Calculated properties

Calculations on Ag$_{7}$Cu$_{3}$ (Amm2, No. 38) with PBEsol yield a bulk modulus of 129 GPa.
With r²SCAN, we obtain for AgO (P42/mmc) a bulk modulus of 120 GPa.
Calculations on Ta3V3Si2Ge (P-6) with SevenNet-l3i5 (machine-learned potential) yield a bulk modulus of 186 GPa.
Calculations on BaMgAu$_{2}$Al$_{2}$ (P$\bar{3}$m1, No. 164) with PBEsol yield a bulk modulus of 65 GPa.
Calculations on Hf$_{8}$AlGaGe$_{2}$B$_{4}$ (Imm2, No. 44) with PET-OMat-S (machine-learned potential) yield a bulk modulus of 114 GPa.
Calculations on TaCrAlC (P6$_{3}$mc, No. 186) with PBEsol yield a bulk modulus of 197 GPa.
Calculations on In$_{2}$Ga$_{3}$Sb$_{5}$ (I$\bar{4}$m2, No. 119) with PET-MAD-S 1.6 (machine-learned potential) yield a bulk modulus of 45 GPa.
Calculations on Hf$_{2}$PdCu$_{2}$ (P4/mbm, No. 127) with PBEsol yield a bulk modulus of 161 GPa.
With PET-OMat-S+D3(BJ) (machine-learned potential), we obtain for MgVO$_{3}$ (Cmcm, No. 63) a bulk modulus of 113 GPa.
Calculations on GeSb2Se2Te2 (R-3m) with MACE-MPA-0 (machine-learned potential) yield a bulk modulus of 44 GPa.
With PET-MAD-S 1.6 (machine-learned potential), we obtain for RaAg$_{2}$SnSe$_{4}$ (I222, No. 23) a bulk modulus of 32 GPa.
Calculations on Ag6Ga4Al2Se5S7 (P1) with PET-OMat-S+D3(BJ) (machine-learned potential) yield a bulk modulus of 51 GPa.
Calculations on Sr$_{2}$P (Fd$\bar{3}$m, No. 227) with MACE-MPA-0 (machine-learned potential) yield a bulk modulus of 21 GPa.
Calculations on Ba$_{3}$Pt$_{4}$Sn$_{4}$ (I$\bar{4}$3m, No. 217) with r²SCAN yield a bulk modulus of 74 GPa.
Calculations on Y$_{2}$Rh$_{3}$Si (P6$_{3}$/mmc, No. 194) with PBEsol yield a bulk modulus of 157 GPa.
Calculations on Fe$_{5}$CoPt$_{4}$ (Pmmm, No. 47) with EAM (force field) yield a bulk modulus of 193 GPa.
With PET-MAD-S 1.6+D3(BJ) (machine-learned potential), we obtain for Hf$_{3}$Ti$_{2}$S$_{10}$ (C2/m, No. 12) a bulk modulus of 39 GPa.
Calculations on WS$_{3}$ (Pm$\bar{3}$m, No. 221) with PET-OMAD-S (machine-learned potential) yield a bulk modulus of 100 GPa.
Calculations on HfZr7V6Fe6W4 (R3m) with MACE-MPA-0 (machine-learned potential) yield a bulk modulus of 152 GPa.
Calculations on ZrTi$_{6}$Ge$_{4}$ (R$\bar{3}$m, No. 166) with PBEsol yield a bulk modulus of 137 GPa.
Calculations on inverse perovskite Ba3PbO (Pm-3m) with PBEsol yield a bulk modulus of 40 GPa.
With r²SCAN, we obtain for Ag$_{3}$PdZn$_{2}$Si$_{4}$ (C2, No. 5) a bulk modulus of 98 GPa.
Calculations on LiNbIrAl (F$\bar{4}$3m, No. 216) with PBEsol yield a bulk modulus of 181 GPa.
Calculations on La$_{2}$Y$_{3}$ScTe$_{6}$ (C2/m, No. 12) with r²SCAN yield a bulk modulus of 62 GPa.